Calculated properties

When V_{Fe}⁰ (site 1 of 4) in cubic Fe15Pd [Pm-3m] (periodic cell with 32 atoms) is calculated with DFT-r2SCAN, the density of states within about 0.4 eV of the Fermi level is 0.639 states/eV per atom, the spin polarisation near the Fermi level is -61.66 %, the net spin moment of the cell is 80.06 μB and the largest spin moment on one atom is 3.003 μB.
When Ti_{Ta}⁰ (site 1 of 2) in trigonal Ta2TiC3 [P-3m1] (periodic cell with 48 atoms) is calculated with r2SCAN+SOC, the density of states within about 0.4 eV of the Fermi level is 0.296 states/eV per atom.
When O_{N} (site 2 of 3) in hexagonal Ti2W3N5 [P-6m2] (1 of 20 replaced) is calculated with HISS+SOC, the density of states within about 0.4 eV of the Fermi level is 0.225 states/eV per atom.
When YPd8Cu4 [C2/m] is calculated with AM05, the density of states within about 0.4 eV of the Fermi level is 0.885 states/eV per atom.
We ran WC on W_{Co} in CsCl-type CoSi [Pm-3m] (W doping level: 12.5%) and found that its density of states within about 0.4 eV of the Fermi level is 0.658 states/eV per atom, its spin polarisation near the Fermi level is -11.31 %, its net spin moment of the cell is 1.637 μB and its largest spin moment on one atom is 0.302 μB.
We ran r2SCAN-L on a neutral W vacancy in TiWPt2Si4 [P4/mmm] (32-atom cell) and found that its density of states within about 0.4 eV of the Fermi level is 0.487 states/eV per atom.
We ran DFT-PBEsol on Mn substituting for V (site 1 of 2) in V2CrGaO6 [R3] (1 in 8) and found that its density of states within about 0.4 eV of the Fermi level is 0.422 states/eV per atom, its spin polarisation near the Fermi level is 98.17 %, its net spin moment of the cell is 6 μB and its largest spin moment on one atom is 3.503 μB.
We ran optB88-vdW on monoclinic CoMnVS4 [Cm] and found that its density of states within about 0.4 eV of the Fermi level is 0.574 states/eV per atom, its spin polarisation near the Fermi level is -11.91 % and its largest spin moment on one atom is 1.176 μB.
When Ca2ZnGa7 [P-4m2] is calculated with DFT (LDA), the density of states within about 0.4 eV of the Fermi level is 0.243 states/eV per atom.
We ran DFT-r2SCAN on a neutral Zr vacancy in Zr2Ru3PdSi3 [Amm2] (36-atom cell) and found that its density of states within about 0.4 eV of the Fermi level is 0.535 states/eV per atom.
We ran r2SCAN+rVV10+SOC on Ni2Ge [P-62m] and found that its density of states within about 0.4 eV of the Fermi level is 0.441 states/eV per atom.
We ran DFT-PBEsol on triclinic Zr3Ta4C7 [P-1] and found that its density of states within about 0.4 eV of the Fermi level is 0.271 states/eV per atom.
We ran DFT-HSE06 on tetragonal Y5Sc4In4 [I4/m] and found that its density of states within about 0.4 eV of the Fermi level is 0.680 states/eV per atom.
When V_{Ti}⁰ (site 1 of 2) in monoclinic HfTi4C5 [C2/m] (periodic cell with 30 atoms) is calculated with DFT-PBEsol, the density of states within about 0.4 eV of the Fermi level is 0.277 states/eV per atom.
When triclinic W3AgRh8 [P1] (pair in the close arrangement) is calculated with vdW-DF3-opt1, the density of states within about 0.4 eV of the Fermi level is 0.723 states/eV per atom.
When Mo substituting for Fe (next to 4 Fe and 4 Si) in Fe3Si [Fm-3m] (8.33% Mo) is calculated with DFT-r2SCAN, the density of states within about 0.4 eV of the Fermi level is 0.736 states/eV per atom, the spin polarisation near the Fermi level is -20.80 %, the net spin moment of the cell is 23.13 μB and the largest spin moment on one atom is 2.502 μB.